TlCs3Br4 (space group P2/c, #13)
functional: r²SCAN+rVV10
hole mass (along c): 3.1 m_e
hole mass (normal to the bc plane): 4.0 m_e
hole mass (along b): 4.2 m_e

Ac3O4I (space group P4/mmm)
functional: r2SCAN meta-GGA
nearest neighbours (Ac–O): 2.39 Å
nearest neighbours (Ac–I): 3.91 Å

BiSbS3 (space group C2/m, #12)
functional: r²SCAN+rVV10
remark: elastically unstable
density: 5.56 g/cm³

La4Ge3S12 (space group R3c, #161)
functional: r2SCAN meta-GGA
electrons per atom (filled shells, La 5d): 1.6
electrons per atom (filled shells, La 4f): 0.2
band centre from the valence band top (filled shells, La 4f): -1.42 eV
electrons per atom (filled shells, Ge 4s): 1.2
band centre from the valence band top (filled shells, Ge 4s): -9.82 eV
electrons per atom (filled shells, Ge 4p): 2.2

Pt5Sr2Ge4 (space group Fmmm, #69)
functional: r2SCAN meta-GGA
nearest neighbours (Pt–Ge): 2.52 Å
nearest neighbours (Sr–Ge): 3.27 Å

Y2RaSi2S8 (space group Cc, #9)
functional: r2SCAN meta-GGA
field gradient Vzz (Ra): 12.2 ×10²¹ V/m²
field gradient's asymmetry (Ra): 0.33

calcium selenide (space group R3m, #160)
functional: r²SCAN+rVV10
energy above hull: 110 meV/atom
cohesive energy: 4.69 eV/atom
density: 3.79 g/cm³
experiment: CaSe (Fm-3m): cohesive energy 191 kcal/mol (298 K), density 3.806 g/cm³

Ga2Ni7Ca3 (space group R-3m, #166)
functional: r2SCAN meta-GGA
electrons per atom (filled shells, Ni 3d): 9.0
band centre from the Fermi level (filled shells, Ni 3d): -1.68 eV
electrons per atom (filled shells, Ga 4s): 1.4
band centre from the Fermi level (filled shells, Ga 4s): -6.91 eV
electrons per atom (filled shells, Ga 4p): 2.6
band centre from the Fermi level (filled shells, Ga 4p): -3.56 eV

Mo2DySbO9 (space group C2/c, #15)
functional: r2SCAN meta-GGA
distance to the next valence band: 0.00 eV

Al16Os7Zr6 (space group Fm-3m, #225)
functional: r2SCAN meta-GGA
calculated band gap with spin-orbit coupling: 0.00 eV

Pt3PdLa2P4 (space group P-4m2, #115)
functional: r2SCAN meta-GGA
mean interband ε2 from 800 to 2500 nm: 26

C4H16Cl2N2O10 (space group P21/c, #14)
functional: r²SCAN+rVV10 shifted to the HSE06 gap
refractive index at long wavelengths: 1.56
electronic permittivity: 2.44
refractive index at 589 nm: 1.57
birefringence at long wavelengths: 0.016
birefringence at 589 nm: 0.016
Abbe number: 82

C20H24Cl4N2O4Pd (space group P-1, #2)
functional: HSE06 hybrid DFT
calculated band gap: 2.94 eV

tellurium tetrachloride (space group C2/c, #15)
functional: r²SCAN+rVV10
mean Bader basin volume (Te): 18.1 Å³
mean Bader basin volume (Cl): 31.7 Å³

Ga3La2 (space group Cmcm, #63)
functional: r2SCAN meta-GGA
mean Bader charge (La): 1.37 e
mean Bader charge (Ga): -0.91 e

AlIn2Y (space group P4/mmm, #123)
functional: r2SCAN meta-GGA
remark: metallic, and in good metals electrons carry most of the heat
electronic thermal conductivity by Wiedemann Franz at 300 K: 57 W/(m K)
bulk over shear modulus: 1.75
longitudinal sound speed: 4.27 km/s
transverse sound speed: 2.43 km/s
mean sound speed: 2.71 km/s
Debye temperature: 284 K
minimum lattice thermal conductivity: 0.63 W/(m K)

MgCu2In2 (space group P-3m1)
functional: r2SCAN meta-GGA
states at the Fermi level: 0.17 per eV per atom

C28H16Cu2F8N2O10 (space group P-1)
functional: r²SCAN+rVV10
bulk modulus: 24 GPa

C24H18BrCo2KO8 (space group P-1, #2)
functional: r²SCAN+rVV10
nearest neighbours (K–O): 2.75 Å

Ga2Ba2As2P (space group C2/m, #12)
functional: r²SCAN+rVV10
width of hyperbolic range: 0.81 eV
mean interband ε2 from 800 to 2500 nm: 4.6

Pt5IrFe6 (space group Immm, #71), 193Ir Mössbauer spectrum
functional: r2SCAN meta-GGA
isomer shift against Ir metal (Ir): 0.25 mm/s

Ga3Y5 (space group P4/ncc, #130)
functional: r2SCAN meta-GGA
nearest neighbours (Ga–Ga): 2.63 Å
nearest neighbours (Y–Ga): 3.03 Å

GaK2Sb2 (space group Pnma, #62)
functional: r²SCAN with spin–orbit coupling
r2SCAN gap with the coupling: 1.25 eV

BaMgAu2Al2 (space group P-3m1)
functional: r2SCAN meta-GGA
calculated band gap: 0.00 eV